DFT results

According to ωB97M-V//ωB97X-D3(BJ), gaseous BCl3(PMe3) (name: trichloro(trimethylphosphine)boron) (remark: the ion is at best metastable) has a B 2p share of the extra electron's orbital in the fragmented anion of 38 %, a Cl 3p share of the extra electron's orbital in the fragmented anion of 27 %, a B 2s share of the extra electron's orbital in the fragmented anion of 18 %, a share of the extra electron's orbital in the fragmented anion that lies outside the free atoms' occupied shells of 16 % and a root-mean-square radius of the extra electron's orbital in the fragmented anion of 1.8 Å.

At the ωB97M-V//ωB97X-D3(BJ) level, gaseous B(AsH3) (name: (arsine)boron) shows a B 2p share of the extra electron's orbital in the fragmented anion of 98 % and a root-mean-square radius of the extra electron's orbital in the fragmented anion of 1.8 Å.

According to ωB97M-V//ωB97X-D3(BJ), gaseous BH(NH3) (name: amminehydridoboron) (remark: the ion is at best metastable) has a B 2p share of the extra electron's orbital in the fragmented anion of 99 % and a root-mean-square radius of the extra electron's orbital in the fragmented anion of 2.1 Å.